| crystal | symmetry | system | functional | remark | result | measured |
|---|---|---|---|---|---|---|
| TiWC2 | R-3m | - | r2SCAN meta-GGA | - | volume per atom 10.2 Å3/atom | - |
| ordered Na1.5Li0.5ZnS2 | Imm2 | - | r2SCAN meta-GGA | - | CBM effective mass 0.26 m₀ | - |
| ordered HgTe0.5S0.5 | Fmmm | - | DFT-LDA | doubtful: it includes the strain energy of another functional's geometry | ΔH_f 0.09 eV per atom | - |
| V2AlO4 | I41/amd | biaxial ε_∥ = -1.5%, (001) plane | DFT (PBE) | - | maximum local spin moment 1.616 Bohr magnetons; total energy per atom referenced to zero strain 5.128 meV atom⁻¹; mean biaxial stress (tension positive) -5.510 GPa | - |
| tetragonal tungstia | P4/ncc | - | revTPSS | - | ΔH_f -1.97 eV per atom | WO3 (monoclinic, P21/c): formation enthalpy -842.7 kJ/mol, or -2.184 eV/atom (298 K) |
| RuCo5Ni | Cm | +2.4% strain along [010], no Poisson relaxation | DFT (PBE) | - | calculated band gap 0.00 eV | - |
| ordered W0.5Mo0.5S0.25Se1.75 | Pm | biaxial ε_∥ = +3%, (001) plane | DFT-LDA | - | hole effective mass m_h* harmonically averaged over directions 0.755 m₀ | - |
| PbBi2Te4 | I-4m2 | at 1.5 GPa | DFT-LDA | - | volume per atom 33.3 Å3/atom | - |
| CaPbTi2O6 | P4mm | at 5 GPa | MACE-MPA-0 (machine-learned potential) | - | volume per atom 12.0 Å3/atom | - |
| CaGaGeH | P3m1 | - | r2SCAN meta-GGA | without LO-TO splitting | top zone-centre optical mode 1248 cm⁻¹ | - |
| ordered Ga0.5Al0.5N | P3m1 | using the InAlN2 cell parameters | DFT (PBEsol) | - | B_0 88 GPa | - |
| ordered Ge0.9Si0.1 | R3m | biaxial ε_∥ = -1%, (0001) plane | Tersoff (force field) | - | total energy per atom referenced to zero strain 2.680 meV atom⁻¹; mean biaxial stress (tension positive) -1.947 GPa | - |
| CdGeAs4C2 | P-6m2 | - | MACE-MPA-0 (machine-learned potential) | - | volume per atom 17.3 Å3/atom | - |
| Ga4Al2P5As | Cm | biaxial ε_∥ = +1%, (001) plane | DFT (PBEsol) | - | hole effective mass m_h* harmonically averaged over directions 0.285 m₀; total energy per atom referenced to zero strain 1.824 meV atom⁻¹; mean biaxial stress (tension positive) 1.487 GPa | - |
| Rb2TeCl3I3 | R3m | - | DFT-LDA | - | hole effective mass m_h* harmonically averaged over directions 0.951 m₀ | - |
| TaPBr | - | two-dimensional (2D) nanosheet | DFT (PBE) | - | average nearest-neighbor distance 2.552 Å; separation of the outermost nuclei along the surface normal 3.341 Å; lattice parameter along the a axis 3.449 Å; average distance from the P site to its 3 nearest neighbors 2.444 Å | - |